Calculated properties

1. rhombohedral AgBiP2Se6 (space group R-3, No. 148): r2SCAN+rVV10 bulk modulus 27 GPa
2. hexagonal La4TeS3 (space group P63/mmc, No. 194): r²SCAN bulk modulus 76 GPa
3. orthorhombic Sc4NiTe (space group Pnma, No. 62): r²SCAN bulk modulus 76 GPa
4. tetragonal Pr4CuS3 (space group I4/mmm, No. 139): r²SCAN bulk modulus 79 GPa
5. rhombohedral Al6C3N2 (space group R-3m, No. 166): r²SCAN bulk modulus 187 GPa
6. orthorhombic Sc5As4S (space group Immm, No. 71): r²SCAN bulk modulus 94 GPa
7. triclinic CuSn12Si16P3 (space group P1, No. 1): r²SCAN bulk modulus 68 GPa
8. tetragonal Mg4AuIn2 (space group I4/mmm, No. 139): r2SCAN+rVV10 bulk modulus 55 GPa
9. monoclinic Zr32SiTe31 (space group Cm, No. 8): r²SCAN bulk modulus 91 GPa
10. tetragonal TaCuGa2 (space group I4/mmm, No. 139): r²SCAN bulk modulus 150 GPa
11. orthorhombic Er2Cu3Si (space group Pmm2, No. 25): r²SCAN bulk modulus 98 GPa
12. triclinic cadmium pyrophosphate (space group P-1, No. 2): r²SCAN bulk modulus 71 GPa
13. triclinic Fe38O39 (space group P-1, No. 2): r2SCAN+U bulk modulus 171 GPa
14. BaPtIn6 (space group P4/mmm): r2SCAN+rVV10 bulk modulus 62 GPa
15. tetragonal LiCuAl2Te4 (space group I-4, No. 82): r2SCAN+rVV10 bulk modulus 44 GPa
16. Tb5Se4 (space group R-3m): r2SCAN+rVV10 bulk modulus 78 GPa
17. hexagonal Ca3La3(BO3)5 (space group P63mc, No. 186): r²SCAN bulk modulus 121 GPa
18. α-tantalum hemicarbide (space group P-3m1, No. 164): r2SCAN+rVV10 bulk modulus 278 GPa
19. cubic Hf2ZrN4 (space group Fd-3m, No. 227): r²SCAN bulk modulus 225 GPa
20. monoclinic BaV3O8 (space group P21/m, No. 11): r2SCAN+U bulk modulus 73 GPa
21. δ-Y2S3 (space group P21/m): r²SCAN bulk modulus 71 GPa
22. Ca12Fe4Al4Zr7TiSi4O48 (space group P1): r2SCAN+U bulk modulus 134 GPa
23. hexagonal GdMgPd (space group P-62m, No. 189): r²SCAN bulk modulus 73 GPa
24. cubic Ge3P4 (space group P-43m, No. 215): r2SCAN+rVV10 bulk modulus 66 GPa